Simulation summary

| Compound | Space group | Method | Remark | Result |
|---|---|---|---|---|
| CuBe2GaS4 | I-42m | DFT (r2SCAN) | - | calculated VBM–CBM gap 2.48 eV |
| cubic Mg2GeO4(111)/hexagonal WSe2(0001) interface | - | r²SCAN+rVV10 with HSE06 band edges | - | valence band offset (Mg2GeO4 relative to WSe2) -4.52 eV; conduction band offset (Mg2GeO4 relative to WSe2) -0.691 eV |
| hexagonal PdTe(10-10) deposited on hexagonal Nb3Se4(10-10) | - | r²SCAN+rVV10 | - | work of separation per unit area 1.02 J/m2; shortest nearest-neighbor distance across the interface 2.76 Å; Φ(PdTe) − Φ(Nb3Se4) 1.35 eV |
| cubic Au(110)/tetragonal CuGaTe2(110) interface | - | r²SCAN+rVV10 with HSE06 band edges | this method failed a lab check: a barrier's change between two metals on one substrate | n-SBH 0.843 eV; p-SBH 0.357 eV |
| orthorhombic AgCuS(100)/cubic Ge(111) interface, fit 2 | - | r²SCAN+rVV10 with HSE06 band edges | - | valence band offset (AgCuS relative to Ge) -0.898 eV; conduction band offset (AgCuS relative to Ge) -0.440 eV |
| cubic YN(100)/cubic SnTe(100) interface | - | r²SCAN+rVV10 with HSE06 band edges | - | valence band offset (YN relative to SnTe) -1.44 eV; conduction band offset (YN relative to SnTe) -0.629 eV |
| GaP/In0.3125Ga0.6875P on In0.3125Ga0.6875P(001) | - | HSE06 + SOC | - | conduction band offset (In0.3125Ga0.6875P relative to GaP) 0.228 eV; valence band offset (GaP relative to In0.3125Ga0.6875P) 0.0984 eV; calculated band gap of GaP 1.81 eV; calculated band gap of In0.3125Ga0.6875P 2.14 eV |
| tetragonal TiAl(001) deposited on orthorhombic ThS2(100) | - | r²SCAN+rVV10 | - | shortest nearest-neighbor distance across the interface 2.39 Å; interface dipole -0.553 eV |